Computed values

formula; space group; case; functional; remark; result
cubic BAs; -; -0.8% biaxial strain in the (001) plane; GFN1-xTB (tight binding); -; "elastic strain energy 1.738 meV per atom; direction-averaged in-plane stress σip (positive for tension) -2.689 GPa"
BeZnS2; P3m1, #156; +3% biaxial strain in the (0001) plane, other dimensions held; MACE-MPA-0 (machine-learned potential); -; "elastic strain energy 16.74 meV per atom; direction-averaged in-plane stress σip (positive for tension) 4.873 GPa"
Ti2SiGeO8; Immm; +1.5% biaxial strain in the (001) plane, other dimensions held; DFT-r2SCAN; doubtful; elastic strain energy 9.694 meV per atom
La2Ni7; R-3m, #166; +2% biaxial strain in the (0001) plane; PET-MAD-S 1.6 (machine-learned potential); -; "elastic strain energy 7.639 meV per atom; direction-averaged in-plane stress σip (positive for tension) 4.105 GPa"